First-principles data

We ran DFT (PBEsol) on tetragonal InNaO in P4/mmm, no. 123 and found that its B_0 is 52 GPa. We ran SevenNet-0 (machine-learned potential) on tetragonal BiAsO4 in I-4, no. 82 (at 0.5 GPa) and found that its lowest zone-center optical phonon frequency (negative if imaginary) is 51.13 cm⁻¹. We ran r2SCAN+SOC on hexagonal RbTlTe2 in P6_3/mmc, no. 194 and found that its E_form is -0.50 eV per atom. When rhombohedral KHgBr3 in R3c, no. 161 is calculated with DFT (PBE), the E_form is -1.02 eV per atom. In the lab, KHgBr3 (phase not stated) shows a formation enthalpy of -550.2 kJ/mol. When cubic CuAg in Pm-3m, no. 221 is calculated with optB88-vdW (remark: without LO-TO splitting), the highest-frequency Γ mode without LO–TO splitting is 188 cm⁻¹. We ran DFT (PBEsol) on orthorhombic Ga8PAs6Sb in Pmm2, no. 25 and found that its E_form is -0.28 eV per atom. When Ga3AlAs3P in Pm is calculated with DFT (PBEsol), the density ρ is 4.628 g/cm3, the average nearest-neighbor distance is 2.408 angstrom, the cell parameter a is 6.865 angstrom, the unit-cell parameter b is 3.970 angstrom, the cell parameter along the c axis is 6.867 angstrom and the lattice parameter β (conventional cell) is 109.4 degrees. When rhombohedral Cs2HF in R-3m, no. 166 (+2.4% uniaxial strain along [0001]) is calculated with DFT (PBE) (remark: without LO-TO splitting), the highest-frequency Γ mode without LO–TO splitting is 587 cm⁻¹. We ran PBEsol+U on RbNiF3 in Pm-3m and found that its magnetic moment is 0.00 Bohr magnetons per atom. Experiment gives RbNiF3 (6H, P63/mmc) a saturation moment per atom of 0.152 μB. We ran DFT (PBE) on orthorhombic Ag2Au2OSe in Amm2, no. 38 and found that its density ρ is 8.879 g/cm3, its average nearest-neighbor distance is 2.263 angstrom, its cell parameter a is 7.765 angstrom, its unit-cell parameter b is 4.055 angstrom, its cell parameter along the c axis is 8.372 angstrom and its average nearest-neighbor distance at the 4-coordinate O site is 2.143 angstrom. We ran DFT (PBEsol) on tetragonal Sr2HfSnO6 in P4/mmm, no. 123 (at 7.5 GPa) and found that its cell parameter a is 4.033 angstrom, its cell parameter along the c axis is 8.013 angstrom, its density ρ is 7.241 g/cm3, its average nearest-neighbor distance is 2.172 angstrom, its shortest bond length from Sr to its first coordination sphere is 2.830 angstrom and its distance from strontium to the furthest atom in its first coordination sphere is 2.855 angstrom. When HgO in P63mc is calculated with PW91, the shear modulus (VRH average) is 7.97 GPa, the modulus of elasticity (Hill average) is 23.10 GPa, the energy difference ΔE with respect to the zincblende phase is -8.54 meV/atom, the Poisson's ratio (Hill) is 0.449, the longitudinal wave speed c_L in a polycrystal is 2.961 km/s and the transverse sound velocity v_t of the polycrystalline aggregate is 0.905 km/s.